Calculated properties

compound  space group  case  functional  result
β-BFO  Pnma  (010)-oriented surface, terminated by half a layer of BiO, with O beneath  r²SCAN+U  outer atoms move out from slab middle (Bi) 0.20 Å; outer atoms move out from slab middle (O) -0.54 Å
C$_{6}$H$_{8}$Ag$_{2}$N$_{4}$O$_{6}$S  P-1  (1-11)-oriented surface, terminated by Ag (out of AgC$_{2}$HSO), with HN (out of HNO), O, CN, O (out of HNO), C$_{2}$HSO (out of AgC$_{2}$HSO) and 2 H beneath  r²SCAN+rVV10  outer atoms move out from slab middle (Ag) -0.40 Å
hexagonal barium titanium selenide  -  (11-20)-oriented surface, terminated by half a layer of Se, with BaTiSe beneath  r²SCAN+rVV10  outer atoms move out from slab middle (Se) -0.03 Å
Co$_{2}$GaAl  Fm-3m  (100)-oriented surface, terminated by half a layer of GaAl, with 2 Co beneath  r²SCAN  outer atoms move out from slab middle (Ga) -0.10 Å; outer atoms move out from slab middle (Al) -0.14 Å
U$_{2}$SbN$_{2}$  I4/mmm  (101)-oriented surface, terminated by half a layer of Sb, with N beneath  r²SCAN  outer atoms move out from slab middle (Sb) -0.29 Å
NaCl-type mercuric telluride  -  (210)-oriented surface, terminated by half a layer of HgTe, with HgTe beneath  r²SCAN+rVV10  outer atoms move out from slab middle (Te) 0.00 Å; outer atoms move out from slab middle (Hg) -0.21 Å
HfCo$_{6}$Ge$_{6}$  P6/mmm  (0001)-oriented surface, terminated by half a layer of Ge, with Ge beneath  r²SCAN  outer atoms move out from slab middle (Ge) -0.18 Å
Ti5NbC5  C2/m  (001) surface, ending in half a plane of Ti over TiC  r²SCAN  outer atoms move out from slab middle (Ti) -0.20 Å